Computed values

Ca replacing C in 4H-silicon carbide (4H, Ca on the C(h) site, relaxed off-center, q = -1, 1 unpaired electron) was studied in r2SCAN + T-matrix (remark: not checked against measurements; the defect's scattering is probably a little low; a charged defect's resonance can depend on the cell's size; leaves out scattering by the defect's spin or reorientation; rough, as an atom is too loosely held to be harmonic; its structure depends on the supercell's size), where its lowest phonon resonance frequency (sharp or broad resonance) in the scattering phase shifts equals 2.0 THz.

K replacing Al in wurtzite aluminum nitride [P6₃mc, No. 186] (charge state -2) was studied in r2SCAN + T-matrix (remark: not checked against measurements; the defect's scattering is probably a little low; a charged defect's resonance can depend on the cell's size), where its lowest phonon resonance frequency (sharp or broad resonance) in the scattering phase shifts equals 4.0 THz.

Co on C's site in C [Fd-3m] (charge +1) was studied in PBEsol (partly with r2SCAN force constants) + T-matrix (remark: not checked against measurements; from a small supercell, whose images affect the defect strongly), where its lowest phonon resonance frequency (sharp or broad resonance) in the scattering phase shifts equals 7.7 THz.

Ni replacing Ge in zinc-blende Ge₀.₅Si₀.₅ (ordered host, defect in charge state 0) was studied in r2SCAN + T-matrix (remark: not checked against measurements; rough, as its electronic state depends on the k-points; the real, disordered material conducts heat much less well), where its lowest phonon resonance frequency (sharp or broad resonance) in the scattering phase shifts equals 1.2 THz.

Interstitial Si in diamond-cubic germanium (charge state +2) was studied in r2SCAN + T-matrix (remark: not checked against measurements), where its lowest phonon resonance frequency (sharp or broad resonance) in the scattering phase shifts equals 3.7 THz.

Within r2SCAN + T-matrix, a Te substitutional in diamond cubic silicon [Fd3̄m, No. 227] (charge-neutral) (remark: not checked against measurements; rough, as its electronic state depends on the k-points; sensitive to a small gap between the defect's levels) is found to have a lowest phonon resonance frequency (sharp or broad resonance) in the scattering phase shifts of 2.2 THz.

La replacing Si in β-silicon nitride (relaxed off-site La, interstitial–vacancy-like configuration, defect charge -1) was studied in HSE06 (partly with r2SCAN force constants) + T-matrix (remark: not checked against measurements; the defect's scattering is probably a little low; a charged defect's resonance can depend on the cell's size; this method makes the pure crystal's conductivity far too high), where its lowest phonon resonance frequency (sharp or broad resonance) in the scattering phase shifts equals 2.4 THz.

Zr replacing Ga in indium gallium zinc oxide (ZnInGaO₄) [R3m, No. 160] (ordered model, q = +1) was studied in PBEsol (partly with r2SCAN force constants) + T-matrix (remark: not checked against measurements; the defect's scattering is probably a little low; a charged defect's resonance can depend on the cell's size; the real, disordered material conducts heat much less well), where its lowest phonon resonance frequency (sharp or broad resonance) in the scattering phase shifts equals 2.9 THz.

B replacing O in wurtzite beryllium oxide [P6₃mc, No. 186] (charge state -3) was studied in PBEsol (partly with r2SCAN force constants) + T-matrix (remark: not checked against measurements; the defect's scattering is probably a little low; a charged defect's resonance can depend on the cell's size), where its lowest phonon resonance frequency (sharp or broad resonance) in the scattering phase shifts equals 7.8 THz.

Within PBEsol (partly with r2SCAN force constants) + T-matrix, F replacing O in monoclinic hafnium oxide [P2₁/c, No. 14] (+1 charged defect at the triply coordinated oxygen position) (remark: not checked against measurements; the defect's scattering is probably a little low; a charged defect's resonance can depend on the cell's size; the host's anharmonic force constants fit less well than usual) is found to have a lowest phonon resonance frequency (sharp or broad resonance) in the scattering phase shifts of 6.6 THz.

Interstitial P in ZB gallium arsenide (charge state +1) was studied in PBEsol (partly with r2SCAN force constants) + T-matrix (remark: not checked against measurements; the defect's scattering is probably a little low; a charged defect's resonance can depend on the cell's size; from a small supercell, whose images affect the defect strongly), where its lowest phonon resonance frequency (sharp or broad resonance) in the scattering phase shifts equals 1.2 THz.